Within DFT (r2SCAN), hexagonal InNbS2 (P-6m2, #187) is found to have a real dielectric function ε1(633 nm) of 7.6 and an imaginary relative permittivity (2nk) at 633 nm of 10.
orthorhombic Bi2O2(BO3) (Cmc21, #36) was studied in DFT (r2SCAN), where its real dielectric function ε1(633 nm) equals 2.6 and its imaginary relative permittivity (2nk) at 633 nm equals 1.6.
Within DFT (r2SCAN), Sc8P3NSe3 (R-3m) is found to have a real dielectric function ε1(633 nm) of 3.5 and an imaginary relative permittivity (2nk) at 633 nm of 6.7.
Within DFT (r2SCAN), Mg2Ni2AgZn5 (P4/mbm) is found to have a real dielectric function ε1(633 nm) of -10 and an imaginary relative permittivity (2nk) at 633 nm of 15.
hexagonal CaMg3Zn3 (P63/m, #176) was studied in DFT (r2SCAN), where its real dielectric function ε1(633 nm) equals -24 and its imaginary relative permittivity (2nk) at 633 nm equals 22.
tetragonal MoCr2MnAl2 (P4mm, #99) was studied in DFT (r2SCAN), where its real dielectric function ε1(633 nm) equals 13 and its imaginary relative permittivity (2nk) at 633 nm equals 25.
CuInTiSe3 (Cmcm) was studied in DFT (r2SCAN), where its real dielectric function ε1(633 nm) equals 4.2 and its imaginary relative permittivity (2nk) at 633 nm equals 14.
cubic Zr2Rh6B (Fm-3m, #225) was studied in DFT (r2SCAN), where its real dielectric function ε1(633 nm) equals 11 and its imaginary relative permittivity (2nk) at 633 nm equals 22.
Within DFT (r2SCAN), hexagonal ScAg4Sn (P6/mmm, #191) is found to have a real dielectric function ε1(633 nm) of -7.1 and an imaginary relative permittivity (2nk) at 633 nm of 15.
Within DFT (r2SCAN), cubic ScZrIrPt (F-43m, #216) is found to have a real dielectric function ε1(633 nm) of -7.4 and an imaginary relative permittivity (2nk) at 633 nm of 6.6.
tetragonal Sc3ZrO (P4/mmm, #123) was studied in DFT (r2SCAN), where its real dielectric function ε1(633 nm) equals -2.1 and its imaginary relative permittivity (2nk) at 633 nm equals 15.
Within r2SCAN+rVV10, orthorhombic Y4SnTe2S (Imma, #74) is found to have a real dielectric function ε1(633 nm) of 3.9 and an imaginary relative permittivity (2nk) at 633 nm of 8.5.
Within DFT (r2SCAN), tetragonal LaScAu2 (P4/mmm, #123) is found to have a real dielectric function ε1(633 nm) of -2.3 and an imaginary relative permittivity (2nk) at 633 nm of 14.
Within DFT (r2SCAN), tetragonal ZrCuGeP (P4/nmm, #129) is found to have a real dielectric function ε1(633 nm) of 7.1 and an imaginary relative permittivity (2nk) at 633 nm of 20.
Within DFT (r2SCAN), tetragonal TiCuAs2 (P4/nmm, #129) is found to have a real dielectric function ε1(633 nm) of -0.87 and an imaginary relative permittivity (2nk) at 633 nm of 25.
cubic Ti6PdPt (Pm-3, #200) was studied in DFT (r2SCAN), where its real dielectric function ε1(633 nm) equals -12 and its imaginary relative permittivity (2nk) at 633 nm equals 24.